First-principles data

Calculations on O2 as a molecular interstitial in a low-density model of amorphous InGaZnO4 at 5.53 g/cm³ (Fermi level at the conduction band minimum, against O2 gas) with HISS (remark: a learned potential made the glass; not checked against measurements, and a related check on crystals missed; without dispersion) yield a σ(E_f) across void-adjacent sites for q = 0 of 0.32 eV, a σ(E_f) across void-adjacent sites for q = -1 of 0.37 eV and a σ(E_f) across void-adjacent sites for q = -2 of 0.45 eV.